Simulation summary

monoclinic (P21/c) HfO2 with Lu on 6.25% of the cation sites and compensating vacancies on 1.56% of the O sites (clamped to the polar phase's (001) plane at 0% biaxial strain, in its own lowest orientation, one quasi-random Hf30Lu2O63 cell) was studied in r²SCAN+rVV10 (remark: not checked against measurements), where its total energy relative to the ferroelectric orthorhombic (Pca2_1) film equals -32.5 meV per formula unit.